Simulation summary

Compound  System  Method  Remark  Nuclear quadrupole interaction constant C_Q(¹¹⁵In) [MHz]
melt-quenched amorphous InGaZnO4 (quench rate 270 K/ps)  In atom (bonded to 6 O; 3.38 Å from the defect) at an O vacancy holding two H (charge 0; as two H on metals; the missing O was bonded to 1 In, 1 Ga and 2 Zn; nearest metals Ga at 1.9 Å, Zn at 2.1 Å, Zn at 3.1 Å, In at 3.3 Å and In at 3.4 Å)  HSE06 on r2SCAN geometries  such values missed their lab check, which had only other elements; a learned potential made the glass; includes a lasting rearrangement of the glass  153